r2SCAN+rVV10 predicts that a neutral Pb atom on Si's site in hydrogen-terminated Si(001)-2×1 surface, in-plane strain +3.0% (positive = tensile) (periodic surface cell, 2.51 nm²) has a ⟨d(Pb–host)⟩ for the bonds of Pb in the top atomic layer of 2.67 Å, an avg. Pb-host bond length (Pb in atomic layer 2) of 2.65 Å, a mean lead–host bond length in the third atomic layer between the dimer rows of 2.65 Å, a d̄(Pb–host), third layer, under-row site of 2.61 Å, a d̄(Pb–host), fourth layer, inter-row site of 2.63 Å and a mean Pb–host bond length in the fourth atomic layer (under a dimer row) of 2.58 Å.